Calculated properties

| crystal | symmetry | method | result | measured |
|---|---|---|---|---|
| KYSiS<sub>4</sub> | P2<sub>1</sub> | r2SCAN+rVV10 | volumetric mass density 2.79 g/cm^3; energy relative to competing phases -40 meV atom⁻¹; cohesion energy 4.86 eV/atom | - |
| Mo3GaSi5 | Fdd2 | r2SCAN | volumetric mass density 6.72 g/cm^3; energy relative to competing phases 69 meV atom⁻¹; cohesion energy 5.14 eV/atom; density of states at the Fermi level 0.48 per eV per atom | - |
| Sc<sub>2</sub>W<sub>3</sub>O<sub>12</sub> (scandium tungstate) | P2<sub>1</sub>3 | r2SCAN | volumetric mass density 4.18 g/cm^3; energy relative to competing phases 6 meV atom⁻¹; cohesion energy 6.67 eV/atom | Sc2W3O12 (Pbcn): density = 4.49 g/cm³ |
| Lu2Si2O7 | C2/m | r2SCAN+rVV10 | volumetric mass density 6.25 g/cm^3; energy relative to competing phases -20 meV atom⁻¹; cohesion energy 7.02 eV/atom | density = 6.23 g/cm³ (thortveitite type, monoclinic) |
| Hf4In2C3 | P-3m1 | r2SCAN | volumetric mass density 11.19 g/cm^3; energy relative to competing phases 44 meV atom⁻¹; cohesion energy 6.72 eV/atom; density of states at the Fermi level 0.34 per eV per atom | - |
| KHf<sub>3</sub>O<sub>2</sub>N<sub>2</sub> | R-3m | r2SCAN+rVV10 | volumetric mass density 10.44 g/cm^3; energy relative to competing phases 113 meV atom⁻¹; cohesion energy 6.87 eV/atom; density of states at the Fermi level 0.29 per eV per atom | - |
| LiNb<sub>2</sub>O<sub>4</sub>H | R-3m | r2SCAN | volumetric mass density 5.69 g/cm^3; energy relative to competing phases 25 meV atom⁻¹; cohesion energy 5.84 eV/atom | - |
| Ba<sub>6</sub>AgS<sub>5</sub> | P-3m1 | PBEsol | volumetric mass density 4.64 g/cm^3; energy relative to competing phases 55 meV atom⁻¹; density of states at the Fermi level 0.45 per eV per atom | - |